| Crystal | Space group | Case | Functional | Remark | Net spin on the atom (in its Voronoi cell) [electrons] |
|---|---|---|---|---|---|
| monoclinic ZrO2 | P21/c | Hf on Zr's site next to Y on Zr's site, charge +1, spin 1, about C1 symmetry, nucleus: Y with 7 O at 2.17 to 2.37 Å, part of the defect, 2.37 Å from the atom with the most spin | DD-PBE0 on HSE06 geometries | - | -0.006 |
| baddeleyite-type HfO2 | - | hafnium-site indium next to copper at an interstitial site (In_Hf–Cu_i), charge -1, spin 1/2, about C1 symmetry, nucleus: Hf with 7 O at 2.04 to 2.28 Å, 4.36 Å from the atom with the most spin | DD-PBE0 on HSE06 geometries | this charge is never the stable one | 0.018 |
| 4H-SiC | - | antisite carbon on the silicon sublattice next to silicon-site magnesium (C_Si–Mg_Si), 4H polytype, charge 0, spin 1, on the hexagonal site of Si and the quasi-cubic site of Si, about C1 symmetry, nucleus: Si with 4 C at 1.82 to 1.89 Å, 1.86 Å from the atom with the most spin | PBEsol on HSE06 geometries | the ground state is unsure | 0.017 |
| β-Si3N4 | P63/m | Al on Si's site next to Si on N's site, charge +1, spin 1/2, on the N site with 3 Si at a mean 1.73 Å, about C1 symmetry, nucleus: Si with 1 N at 1.92 Å, 2 Si at 2.21 Å and 1 Al at 2.49 Å, part of the defect and with the most spin | DD-PBE0 on HSE06 geometries | this charge is never the stable one | 0.479 |